With r2SCAN, we obtain for GaN (gallium(III) nitride) (#216) (sheared along [1-10] on (111), cell otherwise free to relax) a strain normal to the shear plane at 38.5% shear strain of -1.8 % and a strain normal to the shear plane at 42% shear strain of -2.1 %.

With PBEsol ΔSCF on r2SCAN+rVV10 geometries, we obtain for a surface N atom (bonded to 3 Al, and to Hf of the adsorbate; 0.1 Å above the adsorbate-free surface's top heavy atom) beside adsorbed HfCp(NMe2)3 (with a ligand detached from its metal) on clean AlN(10-10) (adsorbate coverage of 0.59 per nm²) (remark: its lab check passed, but had no case like this; partly dissociated, with a bond stretched by over 18%; at best metastable, as a reacted form is lower) a nitrogen 1s core-electron binding energy shift (ΔCEBE) from the same level in the substrate of -0.29 eV.

Calculations on iridium diffusion by exchange with a vacancy in RhSi (rhodium silicide) (#62) (Ir on an Si site next to an Si vacancy, the lowest-energy complex having Ir shifted to Rh's site, axis order b < a < c) with PBEsol on r2SCAN geometries (remark: the same calculation in r2SCAN missed its lab check; may not be converged with the cell's size) yield an extrinsic diffusion activation energy (fixed vacancy concentration) of 0.24 eV.

With r2SCAN, we obtain for BAs (boron arsenide) (#216) ((111)[11-2] shear at a constant hydrostatic pressure of 8 GPa, other stress components relaxed, stress and strain relative to the hydrostatic state) a strain normal to the shear plane at 1.4% shear strain of 0.0 %, a strain normal to the shear plane at 3.5% shear strain of 0.0 %, a strain normal to the shear plane at 7% shear strain of 0.1 %, a strain normal to the shear plane at 10.5% shear strain of 0.3 %, a strain normal to the shear plane at 14% shear strain of 0.5 % and a strain normal to the shear plane at 17.5% shear strain of 0.6 %.